Ga6PAs5 (Cm, monoclinic) | LDA (remark: doubtful: the gap is so narrow that the bands may be crossed or inverted) | computed band gap: 0.14 eV
Fe3CoPdNi intermetallic (Cm, monoclinic), (010) slab, 3.6 Å slab | PBEsol | work function: 4.74 eV
rock-salt YbS (Fm-3m), (001) surface, 17.0 Å film | PBE | work function: 2.62 eV
ordered In0.5Ga0.5N (P3m1, trigonal), C replacing N (CN) (next to 1 Ga and 3 In), 1 of 18 replaced | PBE | lattice constant a: 3.391 Å | lattice constant c: 5.587 Å | mean distance from the doped site to its 4 nearest neighbours: 2.093 Å | change in volume per atom: 0.490 %
Ni3Pd3GeSi2 (P3, trigonal) | AM05 | density of states within about 0.4 eV of the Fermi level: 0.274 states/eV per atom
PbSbS2Br (C2/m, monoclinic), (100) slab, 20.5 Å slab | PBE0@PBE | electron affinity: 3.74 eV
RuSeTe (Pmn2_1, orthorhombic), (100) slab, 7.9 Å slab | optB86b-vdW (remark: doubtful) | work function: 4.97 eV
beta-FeB, (001) slab, 4.0 Å slab | PBE | density of states within about 0.2 eV of the Fermi level: 0.342 states/eV per atom | spin polarisation near the Fermi level: -43.94 % | largest spin moment on one atom: 2.507 μB